{"compound": "a-In–Ga–Zn–O with cation ratio In:Ga:Zn = 3:1:2", "system": "Ga atom (neighbours O at 1.82, 1.83 and 1.86 Å; H at 1.73 Å; nearest metal Zn at 2.99 Å; 1.73 Å from the defect) at an O vacancy holding one H (charge -1; as H on metal; the missing O was bonded to 1 In, 1 Ga and 2 Zn; nearest metals Zn at 1.9 Å, Ga at 1.9 Å, Zn at 2.4 Å, In at 3.2 Å and Ga at 3.4 Å)", "method": "DFT-r2SCAN", "remark": "such values missed their lab check; a learned potential made the glass; it may ionize in a larger cell; metals trap two of the electrons, and in HSE06 such forms are almost never as stable as charge +1", "quadrupole interaction constant C_Q of the ⁷¹Ga nucleus [MHz]": 21.0, "asymmetry parameter of the nuclear quadrupole interaction": 0.23}